Formula & Case & Theory & Remark & Work function φ [eV] \\
\hline
ZrSnS2Te2 & sheet & DFT (PBE) & doubtful & 5.43 \\